First-principles data

the ordered Ga$_{0.5}$Al$_{0.5}$P(1 1 0) surface in No. 26 (10.0 Å film) was studied in PBEsol, where its surface formation energy equals 0.8 J/m².
Within PET-OMat-S (machine-learned potential), the AlBN$_{2}$(0 1 0) surface in No. 26 (5.0 Å film) is found to have a surface formation energy of 1.5 J/m².